[DFT-r2SCAN] low-density non-crystalline InGaZnO₄ (mass density 5.24 g/cm³), Ga atom (neighbours O at 1.88, 1.89, 1.90 and 2.04 Å; nearest metal Zn at 3.01 Å; 1.94 Å from the defect) at an O vacancy (charge +1; the missing O was bonded to 1 In, 2 Ga and 1 Zn; nearest metals Ga at 1.8 Å, Ga at 1.9 Å, In at 2.7 Å, Zn at 2.9 Å and Zn at 3.7 Å) (remark: a learned potential made the glass; this form is never the stable one in HSE06): s contribution to the local spin moment in the PAW sphere = 0.011 electrons, np↑ − np↓ within the atomic PAW sphere = 0.021 electrons, d-orbital spin population in the atom's PAW sphere = 0.010 electrons